First-principles data

HLE17 predicts that a neutral missing tellurium atom (site 3 of 5) in MoW3S3Te5 (space group P1, triclinic) (periodic cell with 24 atoms) has a computed gap between filled and empty levels of 0.000 eV.
PBEsol gives Pd2Pt3 (space group I4/mmm, tetragonal) a lowest optical phonon at the zone centre (negative if imaginary) of 66.03 cm⁻¹.
PBEsol gives magnesium on the titanium site in C54-titanium disilicide (sublattice concentration 1/12) a density of states within about 0.4 eV of the Fermi level of 0.384 states/eV per atom.
PBEsol+DMFT gives neutral lithium on the manganese site in MnScLi2S4 (space group P2/m, monoclinic) (periodic cell with 32 atoms) a largest lasting moment of a d shell in the paramagnet of 3.872 μB and a largest instantaneous moment of a d shell of 3.992 μB.
Experimentally, Pt3Zr (P63/mmc) has a formation enthalpy of -552 kJ/mol (298 K). PET-OMAD-S (machine-learned potential) gives hexagonal Pt3Zr a formation energy of -1.07 eV per atom.
PBEsol predicts that AgPd2Zr (space group P4/mmm, tetragonal) has an elastic constant C13 of 107.2 GPa, an elastic constant C33 of 273.4 GPa, an elastic constant C44 of 60.69 GPa and a Poisson's ratio (Hill average) of 0.355.
PBEsol+D3(BJ) predicts that the neutral mercury self-interstitial in Zn3HgCd2S6 (space group Pm, monoclinic) (24-atom supercell, referenced to the pure elements) (remark: doubtful: it includes the strain energy of another functional's geometry) has a formation energy of 2.28 eV.
r2SCAN predicts that the (100) surface of Pt2La2Ca (space group P4/mbm, tetragonal) (7.9-Å-thick slab) has a work function of 2.71 eV.
r2SCAN predicts that the (100) surface of SnInCu2 (space group Pmmn, orthorhombic) (8.2-Å-thick slab) has a surface energy of 0.97 J/m².
r2SCAN predicts that Cu3WMo3YO12 (space group R-3, rhombohedral) has a volume of 10.8 Å³ per atom.
PBEsol gives Al2VTi (space group I4/mmm, tetragonal) a volume of 14.8 Å³ per atom.
r²SCAN+rVV10 gives cobalt on the iron site (site 2 of 2) in SnTlFe2O6 (space group R3, rhombohedral) (sublattice concentration 1/8) (remark: doubtful: the cells may differ in a second way, such as a distortion that only some of them made, so their differences needn't come from the stated change) a density of states within about 0.4 eV of the Fermi level of 0.336 states/eV per atom, a spin polarisation near the Fermi level of 6.41 % and a net spin moment of the cell of 1.372 μB.
HSE06 predicts that the (100) surface of ordered Cd0.2Hg0.8Te (space group Imm2, orthorhombic) (9.2-Å-thick slab) has an electron affinity of 4.00 eV.
HSE06 gives silicon on the gallium site (site 1 of 3) in Ga3Sc4Ge (space group Pmm2, orthorhombic) (sublattice concentration 1/12) a density of states within about 0.4 eV of the Fermi level of 0.536 states/eV per atom.
PBEsol predicts that neutral mercury on the tellurium site (site 3 of 4) in ZnHg2STe2 (space group Cm, monoclinic) (periodic cell with 36 atoms) has a mean outward shift of the defect site's first shell of neighbours of -0.111 Å and a largest shift of a host atom of 1.329 Å.
AM05 gives Sn3Ge4Se2Te5 (space group Cm, monoclinic) (remark: doubtful: it includes the strain energy of another functional's geometry) a formation energy of -0.19 eV per atom.
HSE06 predicts that the (110) surface of TaCs2Br6 (space group Fm-3m, cubic) (7.5-Å-thick slab) (remark: doubtful: the cells may be in different spin or electronic states, so their differences needn't come from the stated change) has a density of states within about 0.2 eV of the Fermi level of 0.569 states/eV per atom.
vdW-DF2 gives manganese on the iron site in Fe3Sr3Si2SbO14 (space group P321, trigonal) (sublattice concentration 1/6) (remark: not the ground state) a computed gap between filled and empty levels of 0.075 eV.
PBEsol predicts that the (100) surface of InRh2Np2 (space group P4/mbm, tetragonal) (11.2-Å-thick slab) has a mean distance to the nearest neighbour of 2.732 Å, a distance between the film's outermost nuclei of 9.626 Å and a shortest distance between two atoms of 2.696 Å.
PBEsol gives gold on the palladium site in Ni3PdGeSi (space group P3m1, trigonal) (sublattice concentration 1/6) a density of states within about 0.4 eV of the Fermi level of 0.505 states/eV per atom.
vdW-DF-cx predicts that the (11-20) surface of AlBN2 (space group R3m, rhombohedral) (7.1-Å-thick slab) has an electron affinity of 2.92 eV.
PET-MAD-S 1.6 (machine-learned potential) predicts that the neutral niobium self-interstitial in Nb2NiS6 (space group C2/m, monoclinic) (27-atom supercell, referenced to the pure elements) (remark: doubtful: it includes the strain energy of another functional's geometry) has a formation energy of -0.92 eV.
HSE06 predicts that In substituting for Mg (11-fold site) in BaMg6Ag4 (space group P-6m2) (1 in 18) has a density of states within about 0.4 eV of the Fermi level of 0.466 states/eV per atom.
PBEsol predicts that Ag4SiSe4 (space group Cm) (remark: doubtful: the gap is so narrow that the bands may be inverted) has a mean electron effective mass of 0.21 electron masses.